compound  theory  remark  calculated E$_{g}$,ins [eV]
Ge with an a-Ti$_{2}$Y$_{2}$O$_{7}$ overlayer  dielectric-dependent PBE0  a learned potential made the glass; this method failed its lab check  5.221
Si with an a-Ta$_{0.8}$Sc$_{0.2}$O$_{1.67}$N$_{0.42}$ overlayer  dielectric-dependent PBE0  a learned potential made the glass; this method failed its lab check  4.236
4H-SiC with an a-Sr$_{0.8}$Si$_{0.2}$O$_{1.2}$ overlayer  dielectric-dependent PBE0  a learned potential made the glass  5.087
1L-MoS$_{2}$ with an a-Be$_{0.6}$Mg$_{0.4}$O$_{0.73}$N$_{0.18}$ overlayer  dielectric-dependent PBE0  a learned potential made the glass; this method failed its lab check  5.377
4H-SiC with an a-Hf$_{0.9}$Mg$_{0.1}$O$_{1.9}$ overlayer  dielectric-dependent PBE0  a learned potential made the glass  5.992
amorphous B0.6Si0.4N1.13 on 3C-SiC  dielectric-dependent PBE0  a learned potential made the glass; this method failed its lab check  4.898
amorphous Zr0.8Sc0.2O1.9 on Ge  dielectric-dependent PBE0  a learned potential made the glass; this method failed its lab check  5.725
amorphous Ti0.8In0.2O1.38N0.35 on Si  dielectric-dependent PBE0  a learned potential made the glass; this method failed its lab check  3.535
GaN with an a-Hf$_{0.6}$Y$_{0.4}$O$_{1.8}$ overlayer  dielectric-dependent PBE0  a learned potential made the glass  6.225
amorphous Al1O1.09N0.27 on Si3Ge  dielectric-dependent PBE0  a learned potential made the glass; this method failed its lab check  5.922
GaN with an a-B$_{0.5}$Si$_{0.5}$O$_{0.7}$N$_{0.7}$ overlayer  dielectric-dependent PBE0  a learned potential made the glass  6.720
Ga$_{2}$AsSb with an a-Al$_{2}$O$_{3}$ overlayer  dielectric-dependent PBE0  a learned potential made the glass; this method failed its lab check  7.250
SiGe with an a-HfO$_{2}$ overlayer  dielectric-dependent PBE0  a learned potential made the glass; this method failed its lab check  6.233
4H-SiC with an a-B$_{0.6}$Dy$_{0.4}$O$_{0.91}$N$_{0.39}$ overlayer  dielectric-dependent PBE0  a learned potential made the glass; 4f levels left out  5.901
4H-SiC with an a-Al$_{0.7}$Ge$_{0.3}$O$_{1.65}$ overlayer  dielectric-dependent PBE0  a learned potential made the glass  6.655
amorphous P0.7Si0.3O2.01N0.22 on GaN  dielectric-dependent PBE0  a learned potential made the glass  8.864